With r2SCAN+rVV10, we obtain for La3CBi (Pm-3m) a volume of 28.1 Å^3/atom.
Calculations on Ti2Fe2Ir2ZnAl (P-4m2) with r²SCAN yield a C11 of 352 GPa, a C12 of 79.2 GPa, a C13 of 136 GPa, a C33 of 313 GPa, a C44 of 119 GPa and a C66 of 40.4 GPa.